According to rev-vdW-DF2, adsorbed CC(O)CHC(CF₂)O on the Al/Cu-terminated (001) facet of the η2 phase of CuAl (lattice parameters a > c > b) has a d_min(C–Al), adsorbate C to surface Al of 1.93 angstrom, a d_min(C–Cu), adsorbate C to surface Cu of 2.02 angstrom, a d_min(O–Al), adsorbate O to surface Al of 1.84 angstrom, a longest intra-adsorbate C-C bond length of 1.49 angstrom, a longest intra-adsorbate C-O bond length of 1.34 angstrom and a longest intra-adsorbate C-F bond length of 1.39 angstrom.